DFT results

At the r2SCAN+SOC level, the (110) face of TaCo [Cmcm] (8.5 Å thick film) (remark: doubtful: it includes the strain energy of another functional's geometry) shows a specific surface energy of 2.8 J m-2.
According to rMS-RPBEl, the (10-10) face of rhombohedral NaN3 (6.3 Å thick film) (remark: doubtful: it includes the strain energy of another functional's geometry) has a specific surface energy of 0.3 J m-2.
At the PET-MAD-S 1.6 (machine-learned potential) level, the (001) face of MgPd2As [Pnma] (14.0 Å thick film) shows a specific surface energy of 1.0 J m-2.
According to DFT-PBEsol, the (001) face of K2NbCl2Br4 [C2/m] (5.9 Å thick film) has a specific surface energy of 0.1 J m-2.